Simulation summary

Task: estimate the r2SCAN result for an In atom (bonded to 6 O; 3.66 Å from the defect) at an O vacancy holding one H (charge -1; as H on metal; the missing O was bonded to 1 In and 2 Zn; nearest metals Zn at 1.7 Å, In at 1.9 Å, Zn at 2.0 Å, Zn at 3.1 Å and Zn at 3.4 Å) in amorphous In-Zn-O with In:Zn = 1:1 (remark: such values missed their lab check, which had only other elements; a learned potential made the glass; it may ionize in a larger cell; metals trap two of the electrons, and in HSE06 such forms are almost never as stable as charge +1).
Answer: C_Q(¹¹⁵In) -216 MHz and electric field gradient asymmetry parameter 0.83

Task: estimate the r²SCAN+rVV10 result for adsorption of HCOOH on bare hexagonal La2O3(0001) (coverage 0.83 per nm², intact) (remark: at best metastable, as a reacted form is lower in r2SCAN+rVV10; a bond of the surface opens).
Answer: Q_Bader(adsorbate), net -0.24 e and adsorption-induced vacuum level shift -0.07 eV

Q: What does binary-encounter-Bethe (BEB) theory on Hartree-Fock orbitals with an ωB97M-V threshold give for gaseous POBr2 (name: dibromooxophosphorus) (remark: this method missed its lab check)?
A: The σ_max (total electron-impact ionization) is 11.1 Å².

Task: estimate the r²SCAN+rVV10 on rev-vdW-DF2 geometries result for an ordered monolayer of the aminosilane C15H36N2Si (O-H* + R-SiMe2(NMe2) → O-SiMe2R* + HNMe2, R = 11-aminoundecyl) on 4H-SiC(0001) with one OH on every top-layer Si atom (3.05 molecules per nm², 1 per cell) (remark: not checked against measurements; on the hexagonally stacked one of this polytype's two terraces).
Answer: SAM formation energy per molecule vs the unfunctionalized surface and gas-phase precursor (negative if exothermic) -1.02 eV

Task: estimate the PBEsol ΔSCF on r²SCAN geometries result for the O_P-Cd_In complex in InP (charge 0, atom: Cd with 3 P at 2.54 Å and 1 O at 2.69 Å, part of the defect) (remark: such values missed their lab check, which had only other elements; HSE06 may give another structure; one k-point can split like atoms by about 0.3 eV).
Answer: Cd 3d binding energy minus that of cadmium substituting for indium in charge state -1 0.63 eV

Task: estimate the r2SCAN result for an excess Y atom in non-crystalline Ni60Nb40 (relaxed from the largest voids, mean over sites) (remark: a learned potential made the glass).
Answer: atoms-in-molecules (AIM) charge on Y at the saddle of the easiest diffusion jump 1.42 e, V_Bader(Y) at the lowest-barrier saddle point 14.0 Å3, atomic magnetic moment of Y at the saddle of the minimum-barrier hop 0 Bohr magnetons and d_NN(Y) at the saddle point of the lowest-barrier hop 2.46 Å

Task: estimate the RPBE on r²SCAN geometries result for the recoil ejection of F from the surface of F/Mo(110) at a coverage of 10.7 atoms/nm² (kick along the outward normal to the F atom, which has 2 F-Mo bonds to the surface and is outermost, 0.84 nm² cell at 0 K) (remark: the same calculation in r2SCAN missed its lab check on differences between elements' cohesive energies).
Answer: energy to remove a neutral F atom to infinity without relaxation 4.72 eV

Q: What does RPBE give for copper diffusing along a symmetric Σ3 (112)[1-10] tilt boundary in FCC iridium (remark: the same calculation in r2SCAN missed its lab check)?
A: The energy of the segregated solute minus that at its most stable site in bulk Ir is -0.19 eV.

Task: estimate the r2SCAN result for a Pt_Si center in Pd2Si [No. 189] (the lowest of the inequivalent sites) (remark: not checked against measurements).
Answer: dissolution energy of Pt with elemental bulk Pt and Si as reference states 1.75 eV

Task: estimate the r²SCAN on r²SCAN+rVV10 geometries result for intact adsorbed SiH2Cl2 on hydroxylated anatase TiO2(001) surface (4.7 terminal OH/nm²) (coverage 0.78 per nm²) (remark: the real surface's full reconstruction is left out; partly dissociated, with a bond stretched by over 18%).
Answer: E_vac(with adsorbate) − E_vac(without adsorbate) -0.03 eV

Task: estimate the r²SCAN+rVV10 result for one NH3 molecule in hydrogenated amorphous silicon, with 10% H (modelled as H12Si108) (at one cell's bottleneck, in a ring of 16 Si atoms, centred 0.81 Å from the nearest atom of the undisturbed glass, closest contact H to H 1.64 Å) (remark: not checked against measurements; a learned potential made the glass; for the intact gas, which may also react with the glass).
Answer: activation energy of permeability (peak of the lowest-barrier path across the glass, gas-phase reference) 1.06 eV, diffusion energy barrier ΔE_diff (top of the easiest pathway through the glass, with the lowest-energy site as zero) 2.22 eV and zero-point energy correction to the permeation barrier 0.12 eV

Task: estimate the RPBE + harmonic transition-state theory on rescaled r²SCAN geometries and vibrations result for C_i migration in HfB2 [No. 191] (in the fastest direction, within the (001) plane, under 1 bar each of CH4 and H2, as if the solution stayed dilute and no compound formed) (remark: not checked against measurements).
Answer: log₁₀ of the permeability Φ (atoms m⁻¹ s⁻¹) at 100 °C -72.0, log₁₀ of the permeability Φ (atoms m⁻¹ s⁻¹) at 400 °C -27.6 and log₁₀ of the permeability Φ (atoms m⁻¹ s⁻¹) at 800 °C -6.7